Simulation summary

At the HSE06 level, V_In + H near the interface of a-HfO2 on a-In3GaZn2O8 (3.2 Å from interface 1 on the amorphous In3GaZn2O8 side) (remark: one site in one model) shows a net magnetic moment (spin only) in charge state +2 of 2 Bohr magnetons, a H–O bond length, the shortest bond of the H atom, in charge state +2 of 0.975 Å, an IAO charge of the H atom, charge state +2 of 0.38 e and a largest Hirshfeld-projected spin on any one atom, an O atom, charge state +2 of 0.95 Bohr magnetons.